Calculated properties

Calculations on KRbC2O2 in Cmcm, #63 (uniaxially strained by -1.5% along [010]) with DD-r2SCANH yield a calculated smallest direct gap of 5.208 eV.

Calculations on CdSn2S3 in Cmmm, #65 (chemically ordered, Amm2) with HSE06 (remark: doubtful: it includes the strain energy of another functional's geometry) yield an energy relative to the I4/mmm order of 22.81 meV/atom.